DFT results

crystal	space group	functional	result
PbPdF4	I4/mcm, No. 140	r2SCAN	11 component of the elastic stiffness tensor in Voigt notation 86.7 GPa; 12 component of the elastic stiffness tensor in Voigt notation 67.8 GPa; 13 component of the elastic stiffness tensor in Voigt notation 65.8 GPa; 33 component of the elastic stiffness tensor in Voigt notation 111 GPa; 44 component of the elastic stiffness tensor in Voigt notation 20.4 GPa; 66 component of the elastic stiffness tensor in Voigt notation 26.5 GPa
CoBr2	P-3m1	r2SCAN+U+rVV10	11 component of the elastic stiffness tensor in Voigt notation 74.3 GPa; 12 component of the elastic stiffness tensor in Voigt notation 25.8 GPa; 13 component of the elastic stiffness tensor in Voigt notation 9.3 GPa; 33 component of the elastic stiffness tensor in Voigt notation 27.0 GPa; 44 component of the elastic stiffness tensor in Voigt notation 6.5 GPa; 14 component of the elastic stiffness tensor in Voigt notation -1.6 GPa
InSiS3	C2/m, No. 12	r2SCAN+rVV10	44 component of the elastic stiffness tensor in Voigt notation 16.5 GPa; 55 component of the elastic stiffness tensor in Voigt notation 18.5 GPa; 66 component of the elastic stiffness tensor in Voigt notation 15.1 GPa; 15 component of the elastic stiffness tensor in Voigt notation -14.9 GPa; 25 component of the elastic stiffness tensor in Voigt notation -8.0 GPa; 35 component of the elastic stiffness tensor in Voigt notation 3.1 GPa
silver potassium carbonate	Pcca, No. 54	r2SCAN	44 component of the elastic stiffness tensor in Voigt notation 7.5 GPa; 55 component of the elastic stiffness tensor in Voigt notation 15.3 GPa; 66 component of the elastic stiffness tensor in Voigt notation 16.8 GPa
Hf3Co2NiGa3	P-62m, No. 189	r2SCAN	11 component of the elastic stiffness tensor in Voigt notation 267 GPa; 12 component of the elastic stiffness tensor in Voigt notation 85.5 GPa; 13 component of the elastic stiffness tensor in Voigt notation 134 GPa; 33 component of the elastic stiffness tensor in Voigt notation 203 GPa; 44 component of the elastic stiffness tensor in Voigt notation 117 GPa
Nb2O2F3	C2/c, No. 15	r2SCAN	11 component of the elastic stiffness tensor in Voigt notation 231 GPa; 12 component of the elastic stiffness tensor in Voigt notation 57.6 GPa; 13 component of the elastic stiffness tensor in Voigt notation 56.0 GPa; 22 component of the elastic stiffness tensor in Voigt notation 176 GPa; 23 component of the elastic stiffness tensor in Voigt notation 97.5 GPa; 33 component of the elastic stiffness tensor in Voigt notation 166 GPa
clinopyroxene ZnSiO3	C2/c	r2SCAN	44 component of the elastic stiffness tensor in Voigt notation 67.9 GPa; 55 component of the elastic stiffness tensor in Voigt notation 50.9 GPa; 66 component of the elastic stiffness tensor in Voigt notation 48.7 GPa; 15 component of the elastic stiffness tensor in Voigt notation 31.4 GPa; 25 component of the elastic stiffness tensor in Voigt notation 26.1 GPa; 35 component of the elastic stiffness tensor in Voigt notation 21.9 GPa
SrCuScS3	Cmcm, No. 63	r2SCAN	44 component of the elastic stiffness tensor in Voigt notation 11.2 GPa; 55 component of the elastic stiffness tensor in Voigt notation 41.7 GPa; 66 component of the elastic stiffness tensor in Voigt notation 51.6 GPa
C24H42As2Br2Pd	P-1, No. 2	r2SCAN+rVV10	45 component of the elastic stiffness tensor in Voigt notation 0.6 GPa; 46 component of the elastic stiffness tensor in Voigt notation 0.8 GPa; 56 component of the elastic stiffness tensor in Voigt notation -0.7 GPa
Bi25O38	P1, No. 1	r2SCAN	44 component of the elastic stiffness tensor in Voigt notation 26.2 GPa; 55 component of the elastic stiffness tensor in Voigt notation 35.2 GPa; 66 component of the elastic stiffness tensor in Voigt notation 33.2 GPa; 14 component of the elastic stiffness tensor in Voigt notation 1.5 GPa; 15 component of the elastic stiffness tensor in Voigt notation 1.6 GPa; 16 component of the elastic stiffness tensor in Voigt notation 1.2 GPa
C8H12HgN2S2	C2/c, No. 15	r2SCAN+rVV10	46 component of the elastic stiffness tensor in Voigt notation 4.2 GPa
ScTiRu2	P4/mmm, No. 123	r2SCAN	11 component of the elastic stiffness tensor in Voigt notation 361 GPa; 12 component of the elastic stiffness tensor in Voigt notation 103 GPa; 13 component of the elastic stiffness tensor in Voigt notation 105 GPa; 33 component of the elastic stiffness tensor in Voigt notation 335 GPa; 44 component of the elastic stiffness tensor in Voigt notation 67.9 GPa; 66 component of the elastic stiffness tensor in Voigt notation 67.3 GPa
C32H28Co3N6O10	P-1	r2SCAN+rVV10	24 component of the elastic stiffness tensor in Voigt notation -6.8 GPa; 25 component of the elastic stiffness tensor in Voigt notation -2.4 GPa; 26 component of the elastic stiffness tensor in Voigt notation -3.9 GPa; 34 component of the elastic stiffness tensor in Voigt notation -0.7 GPa; 35 component of the elastic stiffness tensor in Voigt notation -6.5 GPa; 36 component of the elastic stiffness tensor in Voigt notation -1.8 GPa
Y2MnPt3Ge4	P-4m2, No. 115	r2SCAN	11 component of the elastic stiffness tensor in Voigt notation 172 GPa; 12 component of the elastic stiffness tensor in Voigt notation 87.6 GPa; 13 component of the elastic stiffness tensor in Voigt notation 120 GPa; 33 component of the elastic stiffness tensor in Voigt notation 187 GPa; 44 component of the elastic stiffness tensor in Voigt notation 51.0 GPa; 66 component of the elastic stiffness tensor in Voigt notation 55.4 GPa
Ba4TeSeS2	P2/m	r2SCAN+rVV10	44 component of the elastic stiffness tensor in Voigt notation 32.4 GPa; 55 component of the elastic stiffness tensor in Voigt notation 32.4 GPa; 66 component of the elastic stiffness tensor in Voigt notation 23.7 GPa; 15 component of the elastic stiffness tensor in Voigt notation -11.3 GPa; 25 component of the elastic stiffness tensor in Voigt notation 11.2 GPa; 35 component of the elastic stiffness tensor in Voigt notation 0.1 GPa
Sc3ZnN	Cmmm	r2SCAN	44 component of the elastic stiffness tensor in Voigt notation 84.7 GPa; 55 component of the elastic stiffness tensor in Voigt notation 82.3 GPa; 66 component of the elastic stiffness tensor in Voigt notation 43.2 GPa
C6H4BF3N2Se	P-1, No. 2	r2SCAN+rVV10	24 component of the elastic stiffness tensor in Voigt notation 2.5 GPa; 25 component of the elastic stiffness tensor in Voigt notation -2.2 GPa; 26 component of the elastic stiffness tensor in Voigt notation 2.3 GPa; 34 component of the elastic stiffness tensor in Voigt notation -4.8 GPa; 35 component of the elastic stiffness tensor in Voigt notation -1.0 GPa; 36 component of the elastic stiffness tensor in Voigt notation -1.8 GPa
Ti6AuZn	Pm-3, No. 200	r2SCAN	11 component of the elastic stiffness tensor in Voigt notation 233 GPa; 12 component of the elastic stiffness tensor in Voigt notation 77.1 GPa; 44 component of the elastic stiffness tensor in Voigt notation 62.8 GPa
CdZr4(PO4)6	R-3	r2SCAN	11 component of the elastic stiffness tensor in Voigt notation 193 GPa; 12 component of the elastic stiffness tensor in Voigt notation 93.7 GPa; 13 component of the elastic stiffness tensor in Voigt notation 74.5 GPa; 33 component of the elastic stiffness tensor in Voigt notation 128 GPa; 44 component of the elastic stiffness tensor in Voigt notation 45.9 GPa; 14 component of the elastic stiffness tensor in Voigt notation -7.4 GPa
Mn2Co	I4/mmm	r2SCAN	11 component of the elastic stiffness tensor in Voigt notation 200 GPa; 12 component of the elastic stiffness tensor in Voigt notation 93.9 GPa; 13 component of the elastic stiffness tensor in Voigt notation 70.7 GPa; 33 component of the elastic stiffness tensor in Voigt notation 223 GPa; 44 component of the elastic stiffness tensor in Voigt notation 119 GPa; 66 component of the elastic stiffness tensor in Voigt notation 120 GPa
SrCu(TeO3)2	C2/c	r2SCAN	11 component of the elastic stiffness tensor in Voigt notation 60.2 GPa; 12 component of the elastic stiffness tensor in Voigt notation 23.9 GPa; 13 component of the elastic stiffness tensor in Voigt notation 38.4 GPa; 22 component of the elastic stiffness tensor in Voigt notation 97.4 GPa; 23 component of the elastic stiffness tensor in Voigt notation 51.3 GPa; 33 component of the elastic stiffness tensor in Voigt notation 84.1 GPa
Ca3Au4In2	C2/m, No. 12	r2SCAN	44 component of the elastic stiffness tensor in Voigt notation 21.4 GPa; 55 component of the elastic stiffness tensor in Voigt notation 28.4 GPa; 66 component of the elastic stiffness tensor in Voigt notation 23.1 GPa; 15 component of the elastic stiffness tensor in Voigt notation -11.0 GPa; 25 component of the elastic stiffness tensor in Voigt notation -19.1 GPa; 35 component of the elastic stiffness tensor in Voigt notation -12.6 GPa
Mg2PdAu	P4/mmm, No. 123	r2SCAN	11 component of the elastic stiffness tensor in Voigt notation 119 GPa; 12 component of the elastic stiffness tensor in Voigt notation 87.5 GPa; 13 component of the elastic stiffness tensor in Voigt notation 88.9 GPa; 33 component of the elastic stiffness tensor in Voigt notation 116 GPa; 44 component of the elastic stiffness tensor in Voigt notation 59.9 GPa; 66 component of the elastic stiffness tensor in Voigt notation 59.9 GPa
AgAu4	C2/m, No. 12	r2SCAN	46 component of the elastic stiffness tensor in Voigt notation 7.1 GPa